Q: What does r²SCAN molecular dynamics give for the recoil ejection of MoF from the surface of initially clean Mo(100) with 7.6 F atoms added per nm² (kick along the outward normal to the group MoF as a whole with ligands that it shared with its neighbours, which has 9 Mo-Mo, 1 Mo-F and 1 F-Mo bonds to the surface and whose Mo lies 1.52 Å below the highest atom, 0.79 nm² cell at 0 K, one trajectory after a recoil of 8.575 eV)?
A: The force pulling the MoF fragment back toward the surface at 165.95 fs is 0.43 eV/Å, the force pulling the MoF fragment back toward the surface at 201.91 fs is 0.48 eV/Å and the force pulling the MoF fragment back toward the surface at 244.41 fs is 0.26 eV/Å.